Calculated properties

r2SCAN gives ZrAu₄ [I4/m, No. 87] a formation energy of -0.45 eV per atom.
r2SCAN gives LaFeCo3B [P6/mmm] a plasma frequency of 3.16 eV, a vF,rms of 2.63 ×10⁵ m/s, a product of electrical resistivity ρ and carrier mean free path λ of 16.4 ×10⁻¹⁶ Ω m², a smallest intraband plasma frequency of 2.40 eV, a Drude plasma energy (maximum over directions) of 4.28 eV and a figure of merit ρλ along the optimal transport axis of 10.9 ×10⁻¹⁶ Ω m².
r2SCAN predicts that CrIrPt₂ [P4/mmm, No. 123] has a magnitude of the spin contribution to the chromium magnetic moment in the presence of SOC of 2.87 μB, a magnitude of the spin contribution to the iridium magnetic moment in the presence of SOC of 0.26 μB and a net spin magnetic moment including spin–orbit interaction of 2.55 μB per formula unit.
r2SCAN gives Na₄SmDy₃S₈ [R3̄m, No. 166] a splitting of the top two valence bands of 0.00 eV.